DFT results

Calculations on WHfS2Se2 (P3m1) with PBE+D3(BJ) yield a near-Fermi-level density of states (DOS, window half-width ≈ 0.2 eV) of 0.167 states/eV per atom.

Calculations on ordered Ge$_{0.25}$Si$_{0.75}$O$_2$ (Immm) (pressurized to 8 GPa) with rigid-ion Morse (force field) (remark: without LO-TO splitting) yield a top zone-centre optical mode of 1069 1/cm.

With DFT-PBEsol, we obtain for La$_2$Sn$_2$O$_7$ (Fd-3m) an electron effective mass m* of 0.35 m0.

Calculations on Mo$_2$Fe (Fmmm) (ε = +3% along [001], all other strain components zero) with DFT-PBE yield a magnetization M of 0.72 Bohr magnetons per atom.

With MACE-MPA-0 (machine-learned potential), we obtain for Cu$_2$CrSnS$_4$ (I-42m) (remark: doubtful: it relaxed to a cell whose proportions differ from the given one's by over 8%; without LO-TO splitting) a top zone-centre optical mode of 287 1/cm.

Calculations on gray tin (Sn) with RPBE yield a near-Fermi-level density of states (DOS, window half-width ≈ 0.2 eV) of 0.039 states/eV per atom.

With WC, we obtain for TaFe$_2$Al (Fm-3m) (lattice fixed to that of CrFe$_2$Al) a theoretical direct gap E$_g$,dir of 0.279 eV.

Calculations on BaSnO$_2$Se (P4/mmm) (lattice fixed to that of BaSnO$_2$S) with DFT-r2SCAN (remark: doubtful) yield a near-Fermi-level density of states (DOS, window half-width ≈ 0.2 eV) of 0.057 states/eV per atom.